When TaBeGa (space group C2/m, #12) is calculated with DFT-r2SCAN, the E_f is -0.35 eV per atom.
When BiSeS₅ (space group P1, #1) is calculated with DFT-HSE06, the computed minimum direct energy gap is 2.02 eV and the computed electronic band gap Eg with SOC included is 1.75 eV.
We ran DFT-r2SCAN on W₅FeB₁₈ (space group P3m1, #156) and found that its magnetic moment per atom is 0.08 μB per atom.
We ran DFT-r2SCAN on the (001) surface of SrTiN2 (space group P4/nmm) and found that its ionisation energy is 2.64 eV.
We ran DFT-r2SCAN on Tm₅Rh₄Ge₁₀ (space group P4/mbm, #127) (slab: large) and found that its H adsorption energy (r2SCAN) is -0.95 eV.
We ran DFT-HSE06 on Li₃LuP₂ (space group P3̄m1, #164) and found that its computed Eg is 0.79 eV.
When the (013) eta-Ta₂N₃ surface is calculated with DFT-r2SCAN, the surface formation energy is 1.64 J/m².
When CaSnSe₂ (space group P4/mmm, #123) is calculated with r2SCAN+rVV10, the mass density is 4.98 g cm⁻³, the signed distance to the hull of all other phases (positive above) is 24 meV/atom, the cohesive energy is 4.15 eV per atom and the density of states at the Fermi level is 0.00 per eV per atom.
We ran DFT-r2SCAN on a neutral magnesium vacancy (V_Mg) in Mg₅Ag₃ (space group I4/mcm, #140) and found that its vacancy-induced change in total magnetic moment is 0.00 Bohr magnetons.
When bromine incorporated on the selenium sublattice (Br_Se) in Th₂Se₅ (space group Pbcn, #60) is calculated with a hydrogen-like model (on r2SCAN's band mass) (remark: a hydrogen-like estimate), the dopant donor level below the CBM is 0.00 eV and the deepest defect level measured from the nearest band edge is 0.00 eV.
We ran DFT-r2SCAN on LaIrSb (space group Pnma, #62) and found that its E_f is -0.99 eV per atom.
We ran DFT-r2SCAN on SrAu₁₁In (space group C2/m, #12) and found that its atomic volume is 19.7 A^3/atom.
When La₁₅Ni₂₀P₂₀O₁₀F (space group I4, #79) (NM calculation) is calculated with DFT-r2SCAN, the atomic volume is 16.2 A^3/atom.
When BaAu₃Ga₂ (space group Cmcm, #63) is calculated with DFT-r2SCAN, the atomic volume is 22.0 A^3/atom.
When half-Heusler ZrPdSn is calculated with r2SCAN+rVV10, the rigidity modulus is 63 GPa and the E-modulus is 164 GPa.
When Hf₃Os₃GeSb₂ (space group P6̄2m, #189) is calculated with DFT-r2SCAN, the E_f is -0.38 eV per atom.
We ran RPBE on the (011) CoIn₂ surface (space group Fddd, #70) and found that its hydrogen adsorption energy calculated with the RPBE functional is -0.06 eV, its DFT-RPBE OH adsorption energy is 0.10 eV and its DFT-RPBE adsorption energy of atomic hydrogen minus that of OH is -0.16 eV.
We ran DFT-r2SCAN on Sr₆Mn₃FeO₁₄ (space group Amm2, #38) and found that its bulk modulus is 149 GPa.
We ran DFT-r2SCAN on SrMg₆Ga₂ (space group P4/mmm, #123) and found that its rigidity modulus is 27 GPa and its E-modulus is 67 GPa.
When Sr₆GeO₈ (space group Fm3̄m, #225) is calculated with DFT-r2SCAN, the rigidity modulus is 59 GPa and the E-modulus is 146 GPa.
We ran r2SCAN+rVV10 on HgPt2Se3 (space group P-3m1) and found that its E_f is -0.42 eV per atom.
When Ba₂Hf₇O₁₆ (space group R3̄, #148) is calculated with DFT-HSE06, the computed Eg is 5.73 eV.
We ran r2SCAN+rVV10 on the (001) LaAg₂Bi₂ surface (space group P4/nmm, #129) and found that its surface formation energy is 0.49 J/m².
When chalcopyrite BeGeAs₂ is calculated with the study of doping limits (r2SCAN+rVV10, against HSE06's band edges), the n-type Fermi-level limit below EC is 0.13 eV, the p-type dopability limit above the valence band edge is -0.47 eV and the max(n-type doping limit below CBM, p-type doping limit above VBM) is 0.13 eV.
We ran DFT-r2SCAN on the (101̄2) hexagonal perovskite Ba₃MgIr₂O₉ surface and found that its surface formation energy is 1.04 J/m².
We ran r2SCAN+rVV10 on a neutral Se vacancy in γ-InSe (space group R3m) (Se-rich) and found that its formation enthalpy is 2.58 eV.
When PtAsBr (space group P4₂/mmc, #131) is calculated with DFT-r2SCAN, the atomic volume is 25.1 A^3/atom.
We ran r2SCAN+rVV10 on CaGa₄ (space group I4/mmm, #139) and found that its atomic volume is 19.6 A^3/atom.
When 6H-perovskite Ba₃NiIr₂O₉ is calculated with DFT-r2SCAN, the magnetic moment per atom is 0.40 μB per atom.
We ran RPBE on the (001) Hf₃Te₂ surface (space group I4/mmm, #139) and found that its DFT-RPBE H₂O adsorption energy is -0.05 eV.
We ran DFT-r2SCAN on Hf₃ZrBN₃ (space group Pm3̄m, #221) and found that its magnetic moment per atom is 0.00 μB per atom.
When the (011̄2) Co₄GaGe₃ surface (space group R3, #146) (slab: large) is calculated with DFT-r2SCAN, the O adsorption energy (r2SCAN) is -0.052 eV.